DFT results

With r²SCAN, we obtain for Ba3NiIr2O9 in P63/mmc a maximum magnetic moment on an individual atom of 1.73 μB, a μ_0M of 0.34 T, an unsigned degree of spin polarisation at E_F of 100 % and a ferromagnetic stabilization energy relative to the lowest competing magnetic order of 20 meV per magnetic atom.

Calculations on GaNb₆Pd in Pm-3 with r²SCAN (remark: the magnetic order is undecided) yield a maximum magnetic moment on an individual atom of 0.15 μB, a μ_0M of 0.14 T, an unsigned degree of spin polarisation at E_F of 16 % and a ferromagnetic stabilization energy relative to the lowest competing magnetic order of 3 meV per magnetic atom.

Calculations on Sc10Sb3Te3 in P-62m with r²SCAN+rVV10 yield a maximum magnetic moment on an individual atom of 0.29 μB, a μ_0M of 0.00 T, an unsigned degree of spin polarisation at E_F of 0.00 % and a ferromagnetic stabilization energy relative to the lowest competing magnetic order of -6 meV per magnetic atom.

Calculations on Au₃Yb in Pmmn with r²SCAN+rVV10 (remark: the magnetic order is undecided) yield a maximum magnetic moment on an individual atom of 0.34 μB, a μ_0M of 0.00 T, an unsigned degree of spin polarisation at E_F of 0.00 % and a ferromagnetic stabilization energy relative to the lowest competing magnetic order of -1 meV per magnetic atom.

With r²SCAN, we obtain for TiV3O6 in R3 (remark: the magnetic order is undecided) a maximum magnetic moment on an individual atom of 1.60 μB and a μ_0M of 0.00 T.

With r²SCAN+U+rVV10, we obtain for AsNiO₃ in P1 a maximum magnetic moment on an individual atom of 1.70 μB, a μ_0M of 0.00 T and a ferromagnetic stabilization energy relative to the lowest competing magnetic order of -8 meV per magnetic atom.

With r²SCAN+rVV10, we obtain for Co₂SbSe in P-6m2 a maximum magnetic moment on an individual atom of 1.49 μB, a μ_0M of 0.46 T, an unsigned degree of spin polarisation at E_F of 45 % and a ferromagnetic stabilization energy relative to the lowest competing magnetic order of 4.5 meV per magnetic atom.

Calculations on Co₂GdGe₂ in I4/mmm with r²SCAN yield a maximum magnetic moment on an individual atom of 7.13 μB, a μ_0M of 0.00 T, an unsigned degree of spin polarisation at E_F of 0.00 % and a ferromagnetic stabilization energy relative to the lowest competing magnetic order of -25 meV per magnetic atom.

Calculations on nickel(II) metavanadate in C2/m with r²SCAN+U (remark: the magnetic order is undecided) yield a maximum magnetic moment on an individual atom of 1.69 μB, a μ_0M of 0.00 T and a ferromagnetic stabilization energy relative to the lowest competing magnetic order of 0.0 meV per magnetic atom.

Calculations on Cu₃ErNi₄O₁₂ in Im-3 with r²SCAN (remark: 4f moments left out) yield a maximum magnetic moment on an individual atom of 0.89 μB, a μ_0M of 0.26 T, an unsigned degree of spin polarisation at E_F of 100 % and a ferromagnetic stabilization energy relative to the lowest competing magnetic order of 18 meV per magnetic atom.

Calculations on V3AsN in Cmcm with r²SCAN yield a maximum magnetic moment on an individual atom of 0.93 μB, a μ_0M of 0.00 T, an unsigned degree of spin polarisation at E_F of 0.00 % and a ferromagnetic stabilization energy relative to the lowest competing magnetic order of -15 meV per magnetic atom.

Calculations on Co₂Fe₇ in P-3m1 with r²SCAN yield a maximum magnetic moment on an individual atom of 2.89 μB, a μ_0M of 2.49 T, an unsigned degree of spin polarisation at E_F of 23 % and a ferromagnetic stabilization energy relative to the lowest competing magnetic order of 150 meV per magnetic atom.